Si-face 3C-SiC(111) terminated with 2/3 Br and 1/3 NC by VASP (PBE) (remark: counted from the hydrogen-terminated face) => induced surface stress -7.16 N/m
(111) diamond surface with 2/3 ML H and 1/3 ML F coverage at a strain of −1.5% by PBEsol (remark: counted from the hydrogen-terminated face) => induced surface stress 0.0317 N/m
bromine on the Si(111) surface strained by +0.8% by our DFT code (LDA) (remark: counted from the hydrogen-terminated face) => induced surface stress -0.222 N/m
2:1 CN:Cl mixed monolayer on the silicon face of cubic (3C) SiC(111) strained by −3% by VASP (PBE) (remark: counted from the hydrogen-terminated face) => induced surface stress -4.53 N/m
⅔ F + ⅓ Br on the Si face of 3C-SiC(111) at +2.5% strain by our DFT code (LDA) (remark: counted from the hydrogen-terminated face) => induced surface stress -0.261 N/m
CN adsorbed on the Si-terminated 3C-SiC(111) surface by our DFT code (LDA) (remark: counted from the hydrogen-terminated face) => induced surface stress -2.30 N/m
Ge(111) with coverages θ_Cl = 2/3 and θ_N = 1/3 at strain ε = +1% by PBEsol (remark: counted from the hydrogen-terminated face) => induced surface stress 3.06 N/m
⅔ F + ⅓ SH on Si(111) by VASP (PBE) (remark: counted from the hydrogen-terminated face) => induced surface stress -0.172 N/m